| compound | case | method | remark | result |
|---|---|---|---|---|
| (110) face of bare molybdenum | ordered monolayer of the sulfonic acid C12H26O3S (R-SO3H → RSO3* + ½ H2, R = dodecyl), 1-molecule cell, 3.58 molecules/nm² | BEEF-vdW on rev-vdW-DF2 geometries | this kind of calculation missed its lab check; such changes were mostly too negative | ΔWF upon coating -2.57 eV |
| isolated Be⁰–Cs⁰ atom pair | b = 0 trajectory on the lowest electronic state found, as a function of relative translational energy | scalar-relativistic Hartree-Fock | not checked against measurements | minimum interatomic separation R$_{min}$ in a collision at 1 eV 2.690 Å; minimum interatomic separation R$_{min}$ in a collision at 3 eV 2.058 Å; minimum interatomic separation R$_{min}$ in a collision at 10 eV 1.551 Å; minimum interatomic separation R$_{min}$ in a collision at 30 eV 1.219 Å; minimum interatomic separation R$_{min}$ in a collision at 100 eV 0.871 Å; minimum interatomic separation R$_{min}$ in a collision at 300 eV 0.611 Å |
| O vacancy binding two H atoms in amorphous In-Ga-O (In:Ga = 2:1) | - | DD-PBE0 | a learned potential made the glass; not checked against measurements; in r2SCAN it would probably ionise first at most sites | spread (1σ) over sites in the smallest single-hop diffusion barrier of H among the cations, charge state 0 0.49 eV |
| freestanding (110)-oriented nonpolar Pbcn HfO$_2$ thin film with a thickness of 4 cation layers | 3 adsorbed H$_2$O per face per 39 Å² surface unit cell, indices based on a 4.9 × 5.7 × 5.2 Å unit cell | r2SCAN+rVV10 | not checked against measurements | mean bond distance from surface O to its 3 nearest-neighbor cations 2.09 Å; mean net Bader charge of surface O coordinated to 3 metal atoms -1.33 e; average M–OH bond length for surface OH coordinated to 1 cation 2.00 Å; mean Bader charge of surface μ_1-OH -0.66 e; mean d(M–OH) for surface OH bonded to 2 cations 2.13 Å; mean Bader charge of surface μ_2-OH -0.69 e |
| ferroelectric Pca2_1 Hf$_{0.5}$Zr$_{0.5}$O$_2$(001) film sandwiched between Cu(110) electrodes under short-circuit conditions | 8 cation layers thick, ordered alloy, fcc Cu strained to match the film, abrupt interfaces, single domain, polarization relative to cubic fluorite | r2SCAN+rVV10 | not checked against measurements | lower principal epitaxial strain of the electrode on the film (tensile positive) -2.0 %; higher principal misfit strain in the electrode fitted to the film (+ tensile, − compressive) -0.2 % |
| surface decomposition of CH$_4$* to CH$_3$* + H* on the Al termination of θ-CuAl$_2$(001) | - | rev-vdW-DF2 | - | stretched C-H bond length in the TS geometry (bond breaking) 1.48 Å; ν‡ (magnitude of the imaginary frequency, fixed slab) 1366 1/cm; net Bader charge of the adsorbate at the transition state -0.83 e; zero-point vibrational energy correction to the forward reaction barrier -0.14 eV |
| amorphous indium zinc oxide with an atomic In:Zn ratio of 2:1 | nearest metal to an H on metal at interstitial H (charge -1) | r2SCAN | such values missed their lab check; a learned potential made the glass; most sites probably have a lower form | average absolute value of e²qQ/h (C_Q) for ⁶⁷Zn at 4 such sites occupied by zinc 19.7 MHz; lower end of the range of ⁶⁷Zn C_Q magnitudes across 4 sites occupied by zinc 16.5 MHz; largest absolute ⁶⁷Zn NQCC (C_Q) of 4 sites with Zn in that position 22.6 MHz; standard deviation (1σ) of the magnitude of the ⁶⁷Zn quadrupolar coupling constant C_Q over 4 Zn sites 2.5 MHz |
| gaseous TaCl4(dmae)⁻ | doublet, anion of: tetrachloro(2-dimethylaminoethoxo)tantalum | ωB97X-D3(BJ) | - | highest Cl Hirshfeld spin population 0.06; Hirshfeld spin population on the 2-dimethylaminoethoxo ligand 0.03 |
| tetragonal yttrium dicarbide | J ∥ [1$\bar{1}$0] on (111), single crystal, Fuchs-Sondheimer-type diffuse surfaces with p = 0 | r2SCAN + a Boltzmann size-effect model | not checked against measurements; its bulk resistivity comes from a calculation that missed its lab check | resistivity of a 5 nm wide square wire at 295 K 37.8 μΩ-cm; resistivity of a 10 nm wide square wire at 295 K 27.5 μΩ-cm; resistivity of a 20 nm wide square wire at 295 K 22.3 μΩ-cm |
| GaN, layered hexagonal, buckling suppressed by constraint, B dopant on 16.7% of cation sites | Ga$_{40}$B$_8$N$_{48}$ SQS supercell, one configuration, coherent with wurtzite (0001) at -2% biaxial strain | r2SCAN+rVV10 | - | volume per cation 22.41 Å^3; ratio of the c to the a lattice parameter 1.900; average in-plane normal stress, (σ$_1$ + σ$_2$)/2, tension positive -14.3 GPa |
| rutile (titanium(IV) oxide) | Al$_\text{Ti}$, charge +1, spin 1, about Cs symmetry, nucleus: O with 3 Ti at 1.95 to 1.96 Å, 2.73 Å from the atom with the most spin, mean of 4 alike | r2SCAN on HSE06 geometries | - | ¹⁷O NQCC 1.38 MHz; net unpaired spin inside the atomic Voronoi polyhedron 0.027 electrons |
| Mg-doped InAs (F-43m, 5.6×10²⁰ cm⁻³, 3.12% of In sites substituted) | periodically repeated neutral impurity, at the pure host's r2SCAN+rVV10 lattice constants, SOC not included | r2SCAN | the same calculation in HSE06 missed its lab check | computed band gap change of the undoped host at the same hole concentration in a jellium background 0.010 eV; absorption-edge upshift ΔE (undoped host + jellium, same hole concentration p) 0.405 eV; hole optical effective mass (undoped host, same hole concentration, jellium background) 0.476 m0; unscreened plasma energy of the pristine host with as many holes and a uniform compensating background charge 1.27 eV |
| bare W(100) slab | one impact of a neutral 15 eV He atom, θ = 0° from the surface normal, impact parameter b = 1.36 Å (W, top layer) and 1.23 Å (W, depth 1.5 Å), T$_{slab}$ = 0 K, depth = 0 at the topmost host atom, negative above | r2SCAN molecular dynamics | one trajectory, not a mean | PE gain (t = 90 fs) 1.14 eV |
| amorphous SiO$_2$ surface bearing 4.1 OH groups per nm² | reaction [CHO2]* + MoCl5 → Cl* + [CHO2]MoCl4 at a full inhibitor layer of HCOOH (bound by HCOOH + OH* → CHO2* + H2O; 4.1 per nm²), 1.45 nm² slab cell, gas phase at 10 Pa | transition-state theory on optB88-vdW//r2SCAN+rVV10 | not checked against measurements; an unconfirmed saddle; one patch of a glass that a learned potential made; the slab has a lower form; with estimated vibrations | log10 of net reaction events per site per second at 250 °C, disregarding competing reactions -2.0; log10 of net reaction events per site per second at 400 °C, disregarding competing reactions -1.7; log10 of net reaction events per site per second at 550 °C, disregarding competing reactions -1.5 |
| bare, unpassivated (110) NiAl | O atom (in CO; bonded to C) of reacted CO2 (split into O (on Al and Ni) and CO (on Ni)), at a coverage of 1.08/nm² | r2SCAN ΔSCF on r2SCAN+rVV10 geometries | not checked against measurements; other products may be lower | O 1s binding energy plus the adsorbate-free surface's work function minus the 1s binding energy of O bonded to C in gaseous CO$_2$ -4.17 eV; initial-state component of the O 1s binding energy shift with respect to O bound to C in gaseous CO$_2$, vacuum-referenced by adding the adsorbate-free surface's work function 0.22 eV; O 1s BE shift due to final-state effects, referenced to O bound to C in CO$_2$ vapor (WF of the adsorbate-free surface added to the BE) -4.39 eV |
| reaction of HF with In(OH)$_2$(H$_2$O)–PH$_2$ (model compound for InP) that cleaves the In–P linkage in aqueous solution | no further explicit waters, etchant at 1 mol/L, an alternative to the lowest path found, a path on which the metal first binds the new group | ωB97M-V/SMD//B3LYP-D4 | this method missed its lab check; the metal has fewer neighbors than in many solids, so may react far more easily than its film; the metal may hold too few waters; ωB97M-V's barriers on metals are below measured ones | activation free energy at 25 °C (largest rise from the reactants or any earlier minimum) 106.3 kJ mol⁻¹ |